Computed values

DFT-r2SCAN predicts that SrLaPd4As4 (space group Cmmm) has a density of states within about 0.4 eV of the Fermi energy of 0.364 states/eV per atom and a ΔE_mix vs. I4/mmm SrPd2As2 and I4/mmm LaPd2As2 of 1.182 meV/atom. PET-OMat-S (machine-learned potential) predicts that Cs2YbCl4 (space group I4/mmm) has a wavenumber of the lowest-lying optical phonon at the Brillouin zone centre (negative if imaginary) of 30.59 cm-1.